DFT results

compound & space group & system & functional & result \\
\hline
Cu2Ta4O11 & C2/c & temperature: 300 & HSE06 & HSE06-BTE average κ_lat at 300 K with no isotope scattering 2.55 W/m·K; four-phonon scattering fraction for heat-carrying phonons at 300 K (BTE, HSE06) 14.2 %; thermal-conductivity-weighted median phonon mean free path at 300 K from HSE06 BTE calculations 6.8 nm \\
hexagonal ordered NaTa0.5Nb0.5O2 & P-6m2 & temperature: 300 & HSE06 & HSE06-BTE average κ_lat at 300 K with no isotope scattering 31.66 W/m·K; four-phonon scattering fraction for heat-carrying phonons at 300 K (BTE, HSE06) 7.6 %; thermal-conductivity-weighted median phonon mean free path at 300 K from HSE06 BTE calculations 50.9 nm \\
monoclinic LuCu6Ta7O22 & C2 & temperature: 300 & HSE06 & HSE06-BTE average κ_lat at 300 K with no isotope scattering 1.65 W/m·K; four-phonon scattering fraction for heat-carrying phonons at 300 K (BTE, HSE06) 12.0 %; thermal-conductivity-weighted median phonon mean free path at 300 K from HSE06 BTE calculations 18.5 nm \\
monoclinic Lu3Cu6ScIn2O12 & C2/m & temperature: 300, grain: 50 & HSE06 & HSE06-BTE average κ_lat at 300 K with no isotope scattering 14.35 W/m·K; four-phonon scattering fraction for heat-carrying phonons at 300 K (BTE, HSE06) 9.1 %; thermal-conductivity-weighted median phonon mean free path at 300 K from HSE06 BTE calculations 181.2 nm; fraction of bulk lattice thermal conductivity retained at a grain size of 50 nm at 300 K (HSE06) 31 % \\